Calculated properties

a-In-Zn-O (cation ratio In:Zn = 1:5), Zn atom (bonded to 4 O; 3.08 Å from the defect) at an O vacancy (charge 0; the missing O was bonded to 1 In and 3 Zn; nearest metals Zn at 1.6 Å, Zn at 1.7 Å, In at 2.2 Å, Zn at 2.6 Å and Zn at 3.1 Å)
functional: LAK on r²SCAN geometries
remark: such values missed their lab check; a learned potential made the glass
electric quadrupole interaction constant C_Q(⁶⁷Zn): 19.5 MHz

Zn in place of one Ta atom 0.8 Å below the Si-terminated TaSi2(10-12) surface, Zn relaxes off the site
functional: rev-vdW-DF2
height of the zinc atom over the uppermost atoms of the pristine surface: 0.55 Å
off-site displacement of Zn: 1.99 Å
shortest Zn–Si distance: 2.41 Å
shortest Zn–Ta distance: 2.74 Å
Zn Bader charge: 0.16 e
maximal displacement magnitude among host atoms: 0.85 Å

a Si dangling bond (backed by three O) near the interface of SiO2 on Si(001) (model 3), 3.6 Å into the amorphous SiO2 from interface 2, total charge 0, reaction: Si• + HCl → Si-Cl + H
functional: r²SCAN
remark: one path at one site in one model; the released atom ends up bonded, not free; not checked against measurements
IS energy referenced to the separated reactants, neutral dangling bond and gas-phase HCl: -0.27 eV
ETS relative to neutral DB + HCl(g): 0.13 eV
total-energy change from separated reactants to separated products: -0.43 eV

ZrSi2-type LuGe2, (101) single crystal, in-plane transport perpendicular to [10-1], fully diffuse surface scattering (p = 0)
functional: r²SCAN + a Boltzmann size-effect model
remark: not checked against measurements; its bulk resistivity comes from a calculation that missed its lab check
295 K resistivity of a 5 nm-thick film: 74.2 μΩ-cm
295 K resistivity of a 10 nm-thick film: 59.5 μΩ-cm
295 K resistivity of a 20 nm-thick film: 52.4 μΩ-cm

a bilayer of α-In2Se3-type In2S3 (fourfold side down) midway between AbBcA BcCaB and AbBcA CaAbC stacking, sites lettered from the bottom, anions in capitals
functional: optB86b-vdW
remark: not checked against measurements; rough, as the gap is nearly or fully closed; a layer's own planes slip at some shifts, so it may keep its form only by symmetry
electrostatic potential difference (vacuum above minus vacuum below): -2593.7 mV

O-vacancy defect in an a-In-Ga-O film composition of In:Ga = 1:5 (atomic), 180-atom supercell, sample 7
functional: DD-PBE0 + transition-state theory with r²SCAN prefactors
remark: a learned potential made the glass; not checked against measurements
Arrhenius activation energy of the defect diffusivity (q = +2, 100–400 °C): 1.18 eV
log10 of the pre-exponential factor of the diffusion coefficient in cm²/s, q = +2, from 100 to 400 °C: -2.9

WO2(OH)2 → WO(OH)2 + O (gas phase)
functional: CCSD(T)//ωB97X-D3(BJ)
remark: not checked against measurements
ΔE_diss(0 K): 6.98 eV

delta′-niobium(III) nitride, r2SCAN-relaxed structure
functional: HSE06 + Boltzmann transport with a constant mean free path
remark: not checked against measurements
transverse orbital magnetoresistance Δρ/ρ at Bλ = 100 T nm (averaged over three axes): 0.36 %
transverse orbital magnetoresistance Δρ/ρ at Bλ = 1000 T nm (averaged over three axes): 25 %
longitudinal orbital MR (three-axis average, field × mean free path = 100 T nm): 0.015 %
longitudinal orbital MR (three-axis average, field × mean free path = 1000 T nm): 0.69 %

free-standing 2H-MoSe2 monolayer with an adsorbed Co atom
functional: HSE06
most stable charge state for EF at midgap: 1 e
most positive stable charge state: 1 e
lowest thermodynamically stable charge state: 0.00 e

an isolated pair of neutral Ti and Hf atoms, lowest electronic state found, relative to the separate atoms
functional: scalar-relativistic PBE0
remark: not checked against measurements
potential energy of interaction with the atoms 0.7 Å apart: 619.9 eV
potential energy of interaction with the atoms 0.8 Å apart: 359.9 eV
potential energy of interaction with the atoms 0.9 Å apart: 212.5 eV

amorphous SiO2 film surface with an areal OH density of 4.1/nm², MoO2Cl2 adsorbed on a full inhibitor layer of pivalic acid (bound by tBuCOOH + OH* → C5H9O2* + H2O; 2.8 per nm²), less one molecule per cell,, 1.45 nm² periodic slab model
functional: transition-state theory on HSE06-D3(BJ)//r²SCAN+rVV10
remark: not checked against measurements; one patch of a glass that a learned potential made; the slab has a lower form; with estimated vibrations
log10(k_des/s⁻¹) for molecular desorption at 250 °C: 10.4
log10(k_des/s⁻¹) for molecular desorption at 400 °C: 12.2

bare Mo(110) slab, reaction Mo(C6H6)2 → C12H11Mo* + H* (by C-H scission) at a full inhibitor layer of aniline (bound by aniline → C6H6N* + ½ H2; 2.6 per nm²), less one molecule per cell,, 1.54 nm² periodic slab model
functional: optB88-vdW//r²SCAN+rVV10
remark: not checked against measurements; a structure isn't fully relaxed
TS energy relative to separated reactants: -0.90 eV
ETS(inhibited) − ETS(uninhibited), each at its best site: 1.73 eV
final-state energy with products adsorbed, relative to reactants at infinite separation: -1.92 eV

Ti–Ru pair (neutral atoms, isolated), state: lowest found, ratio: interaction energy / unscreened nuclear repulsion energy
functional: scalar-relativistic r²SCAN
remark: not checked against measurements
screening function Φ(R = 0.6 Å): 0.0401
screening function Φ(R = 0.7 Å): 0.0264
screening function Φ(R = 0.8 Å): 0.0168

amorphous form of InGaZnO4, Zn atom (with a share of the trapped electrons; neighbours O at 2.08, 2.08, 2.08 and 2.30 Å; nearest metal Zn at 2.53 Å; 1.79 Å from the defect) at an O vacancy holding one H (charge -1; as H on metal; the missing O was bonded to 3 In and 1 Zn; nearest metals Zn at 1.5 Å, Zn at 1.7 Å, Zn at 1.8 Å, Zn at 2.4 Å and Zn at 3.2 Å)
functional: r²SCAN ΔSCF
remark: not checked against measurements; a learned potential made the glass; metals trap two of the electrons, and in HSE06 such forms are almost never as stable as charge +1; includes a lasting rearrangement of the glass; without the cell's charged background, about 0.2 eV higher per unit of positive charge
zinc 2p core-level binding energy minus its mean value in the film without defects: -0.03 eV

AlN [P63mc], wurtzite structure, in biaxial tension in (10-10), equal strains in the plane, free along its normal
functional: r²SCAN
biaxial modulus in the linear elastic regime: 432 GPa

amorphous In-Zn oxide (In:Zn = 1:1), In atom (bonded to 6 O; to 5 O without the defect; 2.71 Å from the defect) at interstitial H (charge -1; as a hydroxyl; nearest metals In at 2.6 Å, In at 2.7 Å, In at 2.7 Å, Zn at 2.9 Å and Zn at 3.1 Å)
functional: r²SCAN
remark: such values missed their lab check, which had only other elements; a learned potential made the glass; metals trap two of the electrons, and in HSE06 such forms are almost never as stable as charge +1; includes a lasting rearrangement of the glass
¹¹⁵In NQCC (C_Q): 139 MHz
asymmetry parameter of the nuclear quadrupole interaction: 0.79

amorphous HfAl2O5, reaction Al-O + NH3 → Al-NH2 + H-O of one molecule with one Al-O bond, at one 1.83 Å bond picked for a low transition state and for a low product, with the attacked Al bonded to 4 O, and the leaving O to 2 Al and 1 Hf at angles of 109° and 132° to the bond
functional: transition-state theory on r²SCAN+rVV10
remark: not checked against measurements; a learned potential made the glass; other bonds change too; may be several orders of magnitude too high; the search is unsure in glasses with a metal; includes the molecule's move from another atom, where it may react more easily; no tunnelling or back reaction
log10 of the first-order rate constant in s⁻¹ at 25 °C for a molecule adjacent to the bond: -0.1

O impurity at an interstitial site in the Σ75 asymmetric GB of fcc Cu, θ = 52.2°, (3 -4 0)/(2 -11 10), site at rank 13 of 96 in descending stability according to a machine-learned interatomic potential, solute atoms per area 1.04 nm⁻²
functional: r²SCAN + Landauer transport
remark: this method missed its lab check on pure metals' clean boundaries; may depend on the cell's size; may not be converged
change in specific resistance relative to the clean grain boundary: 0.111 fΩ m²
area-normalized resistance: 0.307 fΩ m²
1 − T̄ (T̄ = mean electron transmission probability): 26.4 %
G/A (Landauer): 0.8600 ×10¹⁵ S/m²

the gas-phase dissociative electron attachment e⁻ + Mo(NtBu)(NH2)2 → Mo(NtBu)(NH2) + NH2⁻
functional: r²SCAN-D4//ωB97X-D3(BJ)
remark: not checked against measurements; a ground state's spin is unsure
thermochemical reaction threshold ΔE(0 K): 2.67 eV

4H-SiC/SiO2 heterostructure formed on the polar faces, Si atom (bonded to 4 C at 1.84 to 1.99 Å; bonded to the added C; 3.2 Å into the 4H-SiC from the interface at the Si face (0001) of 4H-SiC) at interstitial C (charge +2; 4.2 Å into the 4H-SiC from the interface at the Si face (0001) of 4H-SiC) in a stack
functional: r²SCAN ΔSCF on HSE06 geometries
remark: atoms' shifts narrowly missed their lab check; one small model of the interface; a final state kept from drawing electrons into an empty level; the frozen core made Si's shifts 12% too large in test molecules
Si 2p XPS peak shift toward higher binding energy relative to the mean line inside defect-free 4H-SiC: 1.53 eV

monoclinic HfZrO4 (hafnium zirconate) [Pc], substitutional Si impurity at the Hf site neighboring a substitutional F impurity at the O site, ordered alloy, lowest-energy configuration for each charge state
functional: DD-r²SCAN
remark: not checked against measurements
lowest eigenvalue of the elastic dipole tensor in charge state +1, with the Fermi level at the VBM (positive for lattice expansion): -0.7 eV
intermediate principal value of the elastic dipole tensor (positive = expansive) for charge state +1, Fermi level at the VBM: 9.2 eV
elastic dipole tensor, max. principal value (q = +1, EF at VBM, > 0 for expansion): 9.9 eV

4H-SiC [P63mc], Y on C's site, 4H polytype, quasi-cubic (k) C site, charge +3, Y relaxed off the site, like an interstitial beside a vacancy, no free-carrier scattering, 1e20 defects/cm³, averaged over directions
functional: r²SCAN + T-matrix and Boltzmann transport
remark: this method missed its lab check on dopants that give free carriers; the defect's scattering is probably a little low
lattice thermal conductivity at 300 K with a boundary scattering length of 20 nm: 19.4 W m⁻¹ K⁻¹
lattice thermal conductivity at 300 K with a boundary scattering length of 100 nm: 33.7 W m⁻¹ K⁻¹
lattice thermal conductivity at 300 K with a boundary scattering length of 1000 nm: 52.5 W m⁻¹ K⁻¹

H-passivated Ge(100)-2×1 surface made up of H–Ge–Ge–H dimers, band of the rock of CH3 bonded to N (the 2nd highest in wavenumber of 3 such; one mode per cell) at the reacting site after the step Ge-H* + SiMe3(NMe2) → Ge-NMe2* + SiHMe3, slab model with a cell area of 1.3 nm²
functional: rev-vdW-DF2
remark: the product may have lower forms
band position (harmonic approximation): 1111 1/cm

amorphous indium gallium zinc oxide with an atomic ratio of In:Ga:Zn = 4:2:3, O atom (bonded to 3 In; 3.92 Å from the defect) at interstitial H (charge -1; as a hydroxyl; nearest metals Ga at 2.2 Å, Zn at 2.2 Å, Ga at 2.5 Å, Zn at 2.6 Å and In at 3.1 Å)
functional: r²SCAN
remark: not checked against measurements; a learned potential made the glass; metals trap two of the electrons, and in HSE06 such forms are almost never as stable as charge +1; includes a lasting rearrangement of the glass; without the cell's charged background, about 0.2 eV higher per unit of positive charge; with the core hole its sign may differ
initial-state contribution to the O 1s binding energy shift from the average over O atoms in the defect-free film: -0.37 eV
defect-induced initial-state shift in the O 1s binding energy of the same atom: -0.21 eV

Cl-passivated Si(100)-2×1 with each dimer atom bonded to one Cl, reaction SiH3Cl → SiH3* + Cl* (opening one of the surface's Si-Si bonds), 1.18 nm² periodic slab model
functional: optB88-vdW//r²SCAN+rVV10
remark: r2SCAN+rVV10 missed its lab check on barriers
ΔE‡ (from the adsorbed state): 2.82 eV
TS energy relative to separated reactants: 2.55 eV

V_O defect in the interface region of a-HfO2 on a-InGaZn4O7, 2.7 Å into the amorphous InGaZn4O7 from interface 1, total charge 0, reaction: the O vacancy + H2 → 2 H on its cations
functional: HISS + transition-state theory with a kT/h prefactor
remark: one path at one site in one model; may include a change elsewhere in the stack; not checked against measurements
log10 of the ZPE-corrected reverse rate constant in s⁻¹ at 125 °C: -7.1
log10 of the ZPE-corrected reverse rate constant in s⁻¹ at 400 °C: 1.3

organosilicate glass (SiCOH) with CH3/Si = 2/3 (Si27C18O45H54 model), reaction Si-O + H2S → Si-SH + H-O of one molecule with one Si-O bond, at one 1.64 Å bond selected for a low product energy, attacked Si coordinated by 3 O and 1 C, leaving O by 2 Si, Si–O–Si angle 134°
functional: r²SCAN+rVV10
remark: this method missed its lab check on reaction energies; the glass is a bond-switching model; includes a lasting rearrangement of the glass
ΔrG at 25 °C and gas partial pressures of 1 bar each: 0.76 eV
ΔrG at 400 °C and gas partial pressures of 1 bar each: 1.34 eV
ΔrG at 900 °C and gas partial pressures of 1 bar each: 2.06 eV

hydroxylated α-Al2O3(0001), with 15.3 bridging OH per nm², band of the O-H stretch of OH bonded to two Al (one mode per cell) at the reacting site after the step O-H* + MoOCl4 → O-MoOCl3* + HCl, 1.4 nm² cell
functional: rev-vdW-DF2
remark: the product may have lower forms
d_avg of the bonds involved in the stretching mode: 0.970 Å

180° domain boundary on (10-10) in wurtzite Al0.750Gd0.250N, inversion domain boundary of zigzag IDB* type, one randomly generated alloy arrangement with 216 sites
functional: LDA on r²SCAN+rVV10 geometries
remark: not checked against measurements
domain wall formation energy per unit area: 120 mJ/m²
average domain wall migration barrier per unit area for a one-step advance of a flat wall: 416 mJ/m²

the second transition state in the aqueous cleavage of the Hf-O bond of Hf(OH)3-OTi(OH)3 (a cluster model of doped or mixed HfO2) by F⁻, 3 further explicit waters, etchant at 1 mol/L, a path on which the metal first binds the new group; at this point: H transfer
functional: ωB97M-V/SMD//B3LYP-D4
Wiberg bond index (WBI) for the Hf-O bond to the departing group: 0.54
IAO charge on the central Hf atom: 1.73 e
IAO charge on the leaving O: -0.86 e

hydrogen-covered silicon (001)-2×1 surface with a single subsurface germanium atom immediately under the reacting site, reaction PH3(g) + H* → PH2* + H2(g) (exchange with a surface group; the two bonds swap partners) at a surface Si atom, 2.36 nm² simulation cell
functional: RPBE//r²SCAN+rVV10
remark: not checked against measurements
transition-state energy relative to the adsorbed state: 2.07 eV
transition state energy with respect to the isolated reactants: 2.27 eV
activation energy of the reverse reaction starting from the adsorbed products: 2.32 eV
energetic span of the reaction path, desorption included (largest rise from any state to a later one): 2.27 eV

Sn substituting for Ni at the Σ5 (310)[001] symmetric tilt grain boundary in NiAl with the CsCl structure, energetically preferred site, 0.78 nm² of boundary area per solute atom
functional: r²SCAN
solute-to-nearest-Ni distance for the Sn solute: 2.35 Å
solute-to-nearest-Al distance for the Sn solute: 2.67 Å
Bader charge of solute Sn: -0.43 e
Voronoi volume of the Sn solute: 15.6 Å3